Computed values

formula	method	remark	result
amorphous Si–Ba–O (27 at.% Si, 9.5 at.% Ba and 63.5 at.% O)	r²SCAN with HSE06's shift	a learned potential made the glass	calculated optical gap E<sub>opt</sub> from Tauc extrapolation 6.320 eV; n at 633 nm 1.583
amorphous Si–Al–O–N (24.9 at.% Si, 15.3 at.% Al, 34.1 at.% O and 25.7 at.% N)	r²SCAN with HSE06's shift	a learned potential made the glass	calculated optical gap E<sub>opt</sub> from Tauc extrapolation 5.382 eV; n at 633 nm 1.789
amorphous GeTeSeS (atomic ratio Ge:Te:Se:S = 43:20:20:17)	r²SCAN with HSE06's shift	a learned potential made the glass; this method failed a lab check: Tauc gap, between like materials	calculated optical gap E<sub>opt</sub> from Tauc extrapolation 0.783 eV
amorphous GeAsSe (atomic ratio Ge:As:Se = 14:8:78)	r²SCAN with HSE06's shift	a learned potential made the glass; this method failed a lab check: Tauc gap, between like materials	calculated optical gap E<sub>opt</sub> from Tauc extrapolation 1.634 eV
amorphous AsSe (atomic ratio As:Se = 21:79)	r²SCAN with HSE06's shift	a learned potential made the glass; this method failed a lab check: Tauc gap, between like materials	calculated optical gap E<sub>opt</sub> from Tauc extrapolation 1.521 eV
amorphous Pb–Bi–W–O (18.4 at.% Pb, 15.6 at.% Bi, 6 at.% W and 59.9 at.% O)	r²SCAN with HSE06's shift	a learned potential made the glass	calculated optical gap E<sub>opt</sub> from Tauc extrapolation 3.056 eV; n at 633 nm 2.345
amorphous Al–Ca–B–O–N (16.1 at.% Al, 13.9 at.% Ca, 13.5 at.% B, 52.5 at.% O and 3.9 at.% N)	r²SCAN with HSE06's shift	a learned potential made the glass	calculated optical gap E<sub>opt</sub> from Tauc extrapolation 5.663 eV; n at 633 nm 1.670
amorphous GeSiTeSe (atomic ratio Ge:Si:Te:Se = 13:14:61:12)	r²SCAN with HSE06's shift	a learned potential made the glass; this method failed a lab check: Tauc gap, between like materials	calculated optical gap E<sub>opt</sub> from Tauc extrapolation 0.755 eV
amorphous GeSbTe (atomic ratio Ge:Sb:Te = 38:28:34)	r²SCAN with HSE06's shift	a learned potential made the glass; this method failed a lab check: Tauc gap, between like materials	calculated optical gap E<sub>opt</sub> from Tauc extrapolation 0.304 eV
amorphous Si–B–Al–Zr–O–N (25.9 at.% Si, 9 at.% B, 2.4 at.% Al, 2 at.% Zr, 36.4 at.% O and 24.3 at.% N)	r²SCAN with HSE06's shift	a learned potential made the glass	calculated optical gap E<sub>opt</sub> from Tauc extrapolation 4.797 eV; n at 633 nm 1.752
amorphous GeSbTeS (atomic ratio Ge:Sb:Te:S = 28:36:17:19)	r²SCAN with HSE06's shift	a learned potential made the glass; this method failed a lab check: Tauc gap, between like materials	calculated optical gap E<sub>opt</sub> from Tauc extrapolation 0.435 eV
amorphous Zr–Hf–Si–O–N (16.1 at.% Zr, 10 at.% Hf, 8.2 at.% Si, 59.8 at.% O and 5.9 at.% N)	r²SCAN with HSE06's shift	a learned potential made the glass	calculated optical gap E<sub>opt</sub> from Tauc extrapolation 4.536 eV; n at 633 nm 2.070